Ag1 Au4 [C2/m, No. 12] by DFT-r2SCAN -> volume per atom 17.5 A^3/atom
Cl6 K2 Li1 Sc1 [I4/m, No. 87], (100) facet, 10.3 Å thick film by DFT-PBEsol -> E_surf 0.29 J/m2
Al1 Pd7 [Fm-3m, No. 225], neutral Pd vacancy (next to 2 Al and 10 Pd), 32-atom host supercell by WC -> near-Fermi-level density of states (DOS, window half-width ≈ 0.4 eV) 1.135 states/eV per atom
FePd6Zn5 [C2/m], (100) surface, 13.0 Å film by optB88-vdW -> near-Fermi-level density of states (DOS, window half-width ≈ 0.2 eV) 0.442 states/eV per atom, spin polarization ratio near the Fermi energy -39.78 %, maximum local spin moment 3.170 μB
Al5 In1 P3 Sb3 [P3m1, No. 156], Cd substituting for In, 1 out of 4 by DFT (LDA) (remark: doubtful: it includes the strain energy of another functional's geometry) -> substitutional energy -0.02 eV
Ir1 Ta3 [Pm-3n, No. 223] by DFT-PBEsol -> volume per atom 16.7 A^3/atom
Hf3PtS4Te4 [P2/m] by rev-vdW-DF2 -> computed band gap E_g 0.00 eV
Al1 Ge1 Ta4 [I422, No. 97], neutral Ta vacancy, 24-atom host supercell by DFT-PBEsol -> near-Fermi-level density of states (DOS, window half-width ≈ 0.4 eV) 0.588 states/eV per atom
hexagonal ZrO [P-62m, No. 189] by vdW-DF-cx -> near-Fermi-level density of states (DOS, window half-width ≈ 0.4 eV) 0.101 states/eV per atom
Sb1 Sc1 Sr1 [I4/mmm, No. 139], Ti substituting for Sc, 1 out of 10 by DFT-r2SCAN -> near-Fermi-level density of states (DOS, window half-width ≈ 0.4 eV) 0.657 states/eV per atom, spin polarization ratio near the Fermi energy 30.17 %, total magnetic moment per cell 9.477 μB
Ga5 Rh2 [P-1, No. 2], neutral Ga on the Rh site, supercell size: 28 atoms, chemical potential limit: Rh-rich by DFT-HSE06 (remark: doubtful: it includes the strain energy of another functional's geometry) -> energy of formation 4.30 eV
LiNbO3-type MgTiO3 [R3c, No. 161], Zn substituting for Mg, 1 out of 8 by DFT-r2SCAN -> substitutional energy 2.97 eV
Ba2InO3Cl [P4/nmm] by DFT-PBEsol -> volume per atom 18.8 A^3/atom
Se1 Te1 U1 [Pnma, No. 62], (110) facet, 3.7 Å thick film by DFT-PBEsol -> net magnetization 0.67 Bohr magnetons per atom
Cr4 Mo1 [I4/m, No. 87] by DFT-r2SCAN -> volume per atom 12.3 A^3/atom
AuAg [Pmma], (100) surface, 11.9 Å film by DFT-r2SCAN -> work function Φ 4.78 eV
Ge4 Nb1 Ni3 Ti4 [Pm, No. 6] by r2SCAN+rVV10 -> near-Fermi-level density of states (DOS, window half-width ≈ 0.4 eV) 0.660 states/eV per atom
CoPt2Cu [R-3m], (11-20) surface, 13.4 Å film by DFT-r2SCAN -> work function Φ 4.80 eV
Ca2 In1 Pd1 [P4/mmm, No. 123], neutral Ca vacancy, 32-atom supercell, elemental reference states by vdW-DF3-opt2 (remark: doubtful: it includes the strain energy of another functional's geometry) -> energy of formation 1.54 eV
Au5 Ge1 Zn4 [P4/mmm, No. 123], (101) facet, 12.5 Å thick film by DFT-PBEsol -> E_surf 1.09 J/m2
Mo5 Pt4 [I4/mmm, No. 139], (110) facet, 11.8 Å thick film by DFT-HSE06 -> near-Fermi-level density of states (DOS, window half-width ≈ 0.2 eV) 0.729 states/eV per atom
Ca1 H1 Sb1 Zn1 [R3m, No. 160], (11-20) facet, 6.4 Å thick film by DFT-r2SCAN -> electron affinity 3.27 eV
Ba2 C1 I2 N2 [C2/m, No. 12], (010) facet, 4.7 Å thick film by r2SCAN+SOC -> ionization energy 5.42 eV
ordered VSnS2.5Se1.5 [Cm, No. 8], sheet, 2L by rVV10 -> energy of cleavage 0.41 J/m2